crystal; system; method; remark; initial-state contribution to the Zn 1s binding energy shift from the average over Zn atoms in the defect-free film [eV]; Zn 1s BE shift (initial state only, same atom, defective minus pristine) [eV]
amorphous InGaZnO4 (a-InGaZnO4); "Zn atom (bonded to 5 O; 3.35 Å from the defect) at interstitial H (charge -1; as a hydroxyl; nearest metals Ga at 2.5 Å, Ga at 2.5 Å, Ga at 2.8 Å, Ga at 2.9 Å and In at 3.0 Å)"; r²SCAN; "not checked against measurements; a learned potential made the glass; metals trap two of the electrons, and in HSE06 such forms are almost never as stable as charge +1; includes a lasting rearrangement of the glass; without the cell's charged background, about 0.2 eV higher per unit of positive charge; with the core hole its sign may differ"; 0.22; 0.25